DFT results

Calculations on Hg3STe2(010) (Imm2) (slab thickness = 6.7 Å) with DFT (r2SCAN) yield an average distance from each atom to its closest neighbor of 2.652 Å, a height difference between the highest and lowest nuclei in the film of 4.904 Å and a minimum interatomic distance of 2.537 Å.
With hybrid DFT (HSE06), we obtain for ScBi3S6(001) (P21/m) (slab thickness = 11.0 Å) (remark: doubtful: it includes the strain energy of another functional's geometry) an E_surf of 0.20 J m-2.
With DFT (r2SCAN), we obtain for Fe3C (Pnma) a net spin moment of 1.59 Bohr magnetons per atom. In the lab, it shows a saturation moment per atom of 1.2 μB (cementite, 291 K, average per Fe atom at 18 C).
With DFT (PBEsol), we obtain for a (001) film of KNaZnSe2 (about 8 Å thick (on the ordered crystal's own axes), with S for the outermost Se) an average distance from each atom to its closest neighbor of 2.561 Å, a thickness d from the bottommost to the topmost atom of 6.142 Å and a shortest interatomic distance between a substituted site and the remainder of the film of 2.170 Å.
With rev-vdW-DF2, we obtain for the neutral point defect In_As (site 3 of 6) in In8PAs6Sb (Cm) (32-atom supercell, elemental reference states) (remark: doubtful: it includes the strain energy of another functional's geometry) a defect formation energy of 1.76 eV.
With r2SCAN+D3(BJ)-ATM, we obtain for Nb2Ru6B (Fm-3m) an enthalpy of formation of -0.33 eV atom⁻¹.
Calculations on Au2AgIn2(010) (Pmmn) (slab thickness = 9.3 Å) with PET-OMat-S (machine-learned potential) yield an E_surf of 0.57 J m-2.
With DFT (PBEsol), we obtain for the neutral point defect Ga_i in ScZnGa5 (P4/mmm) (cell size N_atoms = 28) a DOS within ~0.4 eV of E_F of 0.366 states/eV per atom.
Calculations on a (100) film of Ni2InSn2 (about 9 Å thick ({100} on the underlying tetragonal axes)) with WC yield an E_vac − E_F of 4.28 eV.
Calculations on Sr2TaNbO6 (Fm-3m) with SevenNet-l3i5 (machine-learned potential) yield a cell volume per atom of 13.6 Å³/atom.
Calculations on Pd2AgSn (P4/mmm) with SG4 yield a DOS within ~0.4 eV of E_F of 0.457 states/eV per atom.
With hybrid DFT (HSE06), we obtain for Pd2Ag7(10-10) (P-31m) (slab thickness = 4.3 Å) a calculated energy gap of 0.00 eV.
Calculations on Ce2GdMn6Si6 (Fmmm) with DFT (PBEsol) yield a net spin moment of 1.18 Bohr magnetons per atom.
With hybrid DFT (HSE06), we obtain for CdZn2O3 (Cmc21) a calculated energy gap of 1.65 eV.
Calculations on TiV3 (Fm-3m) with DFT-LDA yield a DOS within ~0.4 eV of E_F of 1.835 states/eV per atom.
With r2SCAN+rVV10+SOC, we obtain for Ta3WS6Se2 (Imm2) a DOS within ~0.4 eV of E_F of 0.470 states/eV per atom.
Calculations on the point defect Au_Tl (site 1 of 2) in KTl (P63/mmc) (1 of 16 replaced) with DFT (r2SCAN) yield a calculated ε(lowest unoccupied) − ε(highest occupied) of 0.000 eV.
Calculations on the neutral point defect C_i in RuIrO4 (Cmmm) (cell size N_atoms = 24) with DFT (r2SCAN) yield a DOS within ~0.4 eV of E_F of 0.419 states/eV per atom.
With r2SCAN+SOC, we obtain for the neutral point defect Sn_Pd in PdCuSn4 (Fmmm) (cell size N_atoms = 24) (remark: doubtful) a DOS within ~0.4 eV of E_F of 0.396 states/eV per atom.
With DFT-LDA, we obtain for 1T-HfSe2 (P-3m1) a calculated ε(lowest unoccupied) − ε(highest occupied) of 0.038 eV.
With r2SCAN+D4, we obtain for Ba6Au3SbAs2 (Immm) an alloy formation enthalpy from the Fm-3m parent compounds Ba2AuSb and Ba2AuAs of 0.672 meV/atom.
With DFT (r2SCAN), we obtain for BaPb2Te3 (C2/m) an a of 8.221 Å, a b of 4.747 Å, a unit-cell edge length c of 11.64 Å, a density ρ of 6.830 g/cm3, an average distance from each atom to its closest neighbor of 3.331 Å and a mean interatomic distance between lead and its 6 nearest neighbouring atoms of 3.303 Å.
With MS-PBEl, we obtain for AuSb (Pnma) a DOS within ~0.4 eV of E_F of 0.371 states/eV per atom.
With r2SCAN-L, we obtain for tetragonal SrCuO2 a DOS within ~0.4 eV of E_F of 0.187 states/eV per atom.